Q: What does PET-MAD-S 1.6 (machine-learned potential) give for Mg6Bi2N (Fm-3m)?
A: The formation energy from the elements is -0.39 eV/atom.

Q: What does DFT (PBEsol) give for RuRhCoAl3 (P3m1)?
A: The formation energy from the elements is -0.80 eV/atom.

Task: estimate the OFR2 result for Hf5In2 (C2/m) (remark: doubtful: it includes the strain energy of another functional's geometry).
Answer: formation energy from the elements -0.14 eV/atom

Task: estimate the r2SCAN+SOC result for CaIr2Zn4 (I4/mmm) (remark: doubtful: it includes the strain energy of another functional's geometry).
Answer: formation energy from the elements -0.33 eV/atom